Crystal & Space group & System & Theory & net spin within the atom's Voronoi cell [electrons] \\
\hline
monoclinic HfO2 & P21/c & S on O's site next to Zr on Hf's site, charge -1, spin 1/2, on the O site with 3 Hf at a mean 2.08 Å, about C1 symmetry, nucleus: Hf with 7 O at 2.05 to 2.25 Å, 3.3 Å from the atom with the most spin & DD-PBE0 on HSE06 geometries & 0.028 \\